First-principles data

Pb₃Se₂Te (space group C2/c) | PET-MAD-S 1.6 (machine-learned potential) | volume: 31.5 A^3/atom
Zn6TeS4Se (space group Cm) | Stillinger-Weber (force field) | volume: 21.9 A^3/atom